hybrid DFT (HSE06) gives interstitial Pt (Pt_i) in antimonselite (Sb2Se3) (remark: this charge state isn't settled) a shortest Pt–Se separation, defect charge +4 of 2.54 Å, a shortest Pt–Se separation, defect charge 0 of 2.40 Å, a shortest Pt–Se separation, defect charge -2 of 2.53 Å and a shortest Pt–Se separation, defect charge -4 of 2.53 Å.